First-principles data

aminated m-HfO₂(001) surface with bridging NH₂ and bridging OH coverages of 3.8 and 3.8 nm⁻², respectively, Xe atom (no bond to the surface) of reacted XeF2 (split into Xe (with no bond to the surface) and 2 × F (on Hf)), coverage 0.95 per nm²
functional: PBEsol ΔSCF on r²SCAN+rVV10 geometries
remark: not checked against measurements; the surface is metastable, as it has a lower form; other products may be lower
core-level Xe 3d5/2 binding-energy shift (relative to Xe bonded to 2 F in gaseous XeF2): -4.54 eV